Cu (#225), ordered alloy with phosphorus at a site fraction x = 1/16 on the copper sublattice, neutral Cu15P cell with Im-3m symmetry, [110] tension, lateral contraction and shears free to relax; DFT (r2SCAN); distance between the Cu-P neighbours that the load stretches most (at 8.8% tensile strain) 2.821 Å; distance between the Cu-P neighbours that the load stretches most (at 10% tensile strain) 2.861 Å